Computed values

ωB97M-V//ωB97X-D3(BJ) run on gas-phase dissociative electron attachment e⁻ + Rh(EtCp)(C2H4) → Rh(C2H4)⁻ + EtCp (remark: not checked against measurements; spin-contaminated) finished: thermochemical threshold at 0 K = 2.86 eV
ωB97M-V/SMD//B3LYP-D4 run on HF2⁻-induced rupture of the Si–O linkage of SiH3-OH in aqueous medium, plus 3 explicit H2O, etchant conc. 1 M, proceeding associatively (remark: this method missed its lab check; no saddle was found, so a constrained structure stands in for it) finished: ΔG(TS3, Si–O cleavage) vs. separated reactants at 25 °C = 26.5 kJ/mol
harmonic transition-state theory on RPBE//rev-vdW-DF2 run on the reaction Ir(acac)3* → Ir(acac)2* + acac* on Ir(211), acac: acetylacetonate (remark: DFT didn't follow the whole path) finished: log10 of the forward rate constant in s⁻¹ at 200 °C = -2.0, log10 of the forward rate constant in s⁻¹ at 300 °C = 0.7, log10 of the forward rate constant in s⁻¹ at 400 °C = 2.7, log10(k_rev/s⁻¹) at 300 °C, per site at unit coverages = -22.7, log10 of the reactive uptake coefficient per gas-surface collision at T = 300 °C = -17.9
scalar-relativistic r²SCAN run on an isolated pair of neutral Ar and Cd atoms, lowest electronic state found, spin-unrestricted finished: spin-squared expectation value ⟨S²⟩ at 3.5 Å = 0.00
HSE06 on r²SCAN geometries run on amorphous In-Ga-Zn oxide (In:Ga:Zn = 3:2:1), In atom (neighbours O at 2.08, 2.10, 2.17, 2.17 and 2.18 Å; nearest metal In at 3.10 Å; 4.93 Å from the defect) at an O vacancy (charge +1; the missing O was bonded to 3 In and 1 Ga; nearest metals Ga at 1.8 Å, In at 2.3 Å, In at 2.6 Å, In at 2.7 Å and In at 3.7 Å) (remark: a learned potential made the glass; this form is never the stable one in HSE06) finished: s contribution to the local spin moment in the PAW sphere = 0.003 electrons, p-orbital spin population in the atom's PAW sphere = 0.001 electrons, d-projected spin population within the atomic PAW sphere = 0.000 electrons
r²SCAN+SOC run on ordered PtCd0.5Zn0.5 in P4/mmm, DFT-r2SCAN optimised crystal structure finished: ballistic-limit conductance per cross-sectional area, current crossing the (001) plane = 0.700 ×10¹⁵ S/m², ballistic-limit conductance per cross-sectional area, current crossing the (100) plane = 0.621 ×10¹⁵ S/m², ballistic-limit conductance per cross-sectional area, current crossing the (110) plane = 0.558 ×10¹⁵ S/m², ballistic-limit conductance per cross-sectional area, current crossing the (101) plane = 0.608 ×10¹⁵ S/m², ballistic-limit conductance per cross-sectional area, current crossing the (111) plane = 0.578 ×10¹⁵ S/m²
rev-vdW-DF2 run on bare Cu(100), ordered monolayer of the phosphonic acid C6H7O3P (R-PO(OH)2 → RPO3H* + ½ H2, R = phenyl), 5.26 molecules per nm², 2 per cell (remark: not checked against measurements; a proton has passed between the heads, so the equation gives their average form) finished: grafting energy per molecule from the vapour onto the ungrafted surface (favourable when negative) = -1.69 eV, SAM formation energy per area vs the unfunctionalized surface and gas-phase precursor (favorable when negative) = -8.9 eV/nm²
transition-state theory on RPBE//r²SCAN+rVV10 run on clean (0001) face of AlN in the (2×2) aluminum-adatom phase, reaction H2(g) → H* + H* (dissociative adsorption; H goes to the Al rest atom and H to the Al adatom) at an adatom and the nearest rest atom (bare Al and bare Al), simulation cell of area 1.00 nm² (remark: r2SCAN+rVV10 missed its lab check on barriers) finished: log10 of the reaction rate per free site (s⁻¹) from the gas phase at 1 Torr and 1100 °C = 3.5, log10 of the reaction rate per free site (s⁻¹) from the gas phase at 1 Torr and 1350 °C = 3.6, log10 of the reaction rate per free site (s⁻¹) from the gas phase at 1 Torr and 1600 °C = 3.6
optB88-vdW//rev-vdW-DF2 run on dissociation of adsorbed CH3CH2CH2CH into CH3CH2CH2C* and H* on Si-terminated t-WSi2(112) (tetragonal) (remark: the same calculation in rev-vdW-DF2 missed its lab check) finished: forward activation barrier from the adsorbed reactant = 0.75 eV
HSE06 run on amorphous InGaZnO4 capped with amorphous SiO2, added N atom (bonded to 1 O at 1.13 Å; 0.4 Å into the amorphous SiO2 from the interface) at an O vacancy with added N (charge +4; spin moment 1 μB; 0.4 Å into the amorphous SiO2 from the interface) in a stack (remark: one small model of the interface; includes a wider rearrangement of the stack; atoms move off their sites; the passivant doesn't stay bonded at the defect) finished: IAO partial charge on N in the ground state = 0.15 e
binary-encounter-Bethe (BEB) theory on Hartree-Fock orbitals with an ωB97M-V threshold run on gaseous WF5(SMe), name: pentafluoro(methanethiolato)tungsten (remark: not checked against measurements; Hartree-Fock's electronic state may differ from DFT's) finished: total electron ionization (EI) cross-section maximum = 13.2 Å², electron kinetic energy at the ionisation cross-section peak (E_peak) = 102 eV
scalar-relativistic r²SCAN run on He + Na system (two neutral atoms in free space), lowest-energy state found, μ > 0 for Na(δ+) polarity finished: dipole at 2 Å internuclear separation = -2.33 D, dipole at 2.2 Å internuclear separation = -2.03 D, dipole at 2.4 Å internuclear separation = -1.71 D, dipole at 2.6 Å internuclear separation = -1.39 D, dipole at 2.8 Å internuclear separation = -1.11 D, dipole at 3 Å internuclear separation = -0.86 D